At the DFT (r2SCAN) level, the (0001) facet of 4H-SiC (remark: may be polar) shows a surface energy of 4.30 J/m2. In the lab, SiC (phase not stated) shows a mean surface energy of 2.8 J/m² (ceramic).

According to hybrid DFT (HSE06), CsRbHfWB2O9 (Cc) has a calculated band gap of 5.70 eV.

According to phonons alone in r2SCAN, at 300 K, MgRhGe (P4/nmm) has a mean free path of electrons at 300 K in r2SCAN of 6.1 nm.

According to rev-vdW-DF2, WMoSe4 (Pmma) has an energy of formation of -0.62 eV/atom.